Simulation summary

1. (100) SrZnBiSb surface (I4/mmm), 6.7 Å film: HSE06 hybrid DFT (remark: doubtful: it includes the strain energy of another functional's geometry) surface energy 0.63 J/m2
2. (010) TaW3Mo4 surface (Immm), 6.7 Å film: DFT (PBEsol) surface energy 3.37 J/m2
3. Ti2TaCu6 (P6/mmm), (11-20) surface, 10.9 Å film: HSE06 hybrid DFT (remark: doubtful: it includes the strain energy of another functional's geometry) surface energy 2.20 J/m2
4. (001) Ta2WMo6 surface (C2/m), 9.8 Å film: EAM (force field) surface energy 2.93 J/m2
5. (010) K2HOBr surface (P2_1/m), 6.3 Å film: r2SCAN meta-GGA surface energy 0.30 J/m2
6. Y2Co2Ga (Cmmm), (100) surface, 3.7 Å film: DFT (PBEsol) surface energy 1.49 J/m2
7. (10-11) TaW2Mo2 surface (R-3m), 11.2 Å film: HSE06 hybrid DFT (remark: doubtful: it includes the strain energy of another functional's geometry) surface energy 3.97 J/m2
8. (11-20) CsLiTeCl6 surface (P312), 6.6 Å film: HSE03 (remark: doubtful: it includes the strain energy of another functional's geometry) surface energy 0.16 J/m2
9. CaMg6Zn6 (P6/mmm), (10-11) surface, 4.2 Å film: HSE06 hybrid DFT (remark: doubtful: it includes the strain energy of another functional's geometry) surface energy 0.84 J/m2
10. HgSbP (P3m1), (11-20) surface, 9.6 Å film: r2SCAN meta-GGA surface energy 0.09 J/m2
11. (001) TiCuSb surface (I4/mmm), 20.1 Å film: DFT (PBEsol) surface energy 0.94 J/m2
12. (11-20) In4AlN2As3 surface (R3m), 3.9 Å film: DFT (PBEsol) surface energy 0.36 J/m2
13. (100) SrAuP surface (I-4m2), 8.6 Å film: r2SCAN meta-GGA surface energy 0.97 J/m2
14. Pt6Ni2Al (C2/m), (100) surface, 8.1 Å film: N12 (remark: doubtful: it includes the strain energy of another functional's geometry) surface energy 2.23 J/m2
15. CaZnOS (P63mc), (11-20) surface, 9.3 Å film: HSEsol (remark: doubtful: it includes the strain energy of another functional's geometry) surface energy 0.81 J/m2
16. Hf2TaAu (P4/mmm), (110) surface, 11.8 Å film: r2SCAN meta-GGA surface energy 2.01 J/m2